Simulation summary

tetragonal BaTiO3 (P4mm), interstitial Li / DFT-r2SCAN (remark: the perfect host is probably unstable at 0 K) / nearest-neighbour Li–O distance, charge state +1 1.91 angstrom